the gas-phase dissociative ionization e⁻ + ReO2Cl2 → ReO2Cl + Cl⁺ + 2 e⁻; ωB97M-V//ωB97X-D3(BJ) (remark: not checked against measurements); 0 K thermochemical limit for the reaction: 16.13 eV
gas-phase dissociative ionization e⁻ + Zr(MeCp)2Me → Zr(MeCp)Me + MeCp⁺ + 2 e⁻; r2SCAN-D4//ωB97X-D3(BJ) (remark: not checked against measurements; a ground state's spin is unsure); 0 K thermochemical limit for the reaction: 12.25 eV
process e⁻ + FeBr(CO) → FeBr⁻ + CO (DEA, gas phase); ωB97M-V//ωB97X-D3(BJ) (remark: not checked against measurements); 0 K thermochemical limit for the reaction: -0.22 eV
gas-phase EI fragmentation pathway SbH₂(SiH₃) + e⁻ → [SbH₂]⁺ + SiH₃ + 2e⁻; CCSD(T)//ωB97X-D3(BJ) (remark: not checked against measurements); 0 K thermochemical limit for the reaction: 11.00 eV